DFT results

[PBEsol] NiAl (space group Pm-3m), atomic N adsorbate on the (110)-oriented surface, N at the step of the unreconstructed (5 4 -1) vicinal (step line [1-11], 10.5 Å terraces, 9.9 Å of step per N), neighbours 1 edge Al, 1 terrace Al, 1 foot Ni and 1 foot Al (remark: not checked against measurements): ΔE vs. lowest-energy terrace site = -0.15 eV